formula & case & functional & remark & longest Si-H bond length within the adsorbate [Å] & Si-Si bond length within the adsorbate [Å] \\
\hline
Si3H8 adsorbed on Si-terminated C54-TiSi2(111) precovered with 15.4 F per nm² & 1.36 nm² cell & rev-vdW-DF2 & the surface itself rearranges; the layer rearranges into a lower form than its reference; an adsorbed state may be short-lived; it may split as it lands; the layer has a lower arrangement that the search missed; may include a further rebuilding of the surface & 1.50 & 2.35 \\